formula; space group; method; atomic volume [Å3/atom]
rhombohedral In₂PSb; R3m, #160; DFT (PBE); 31.3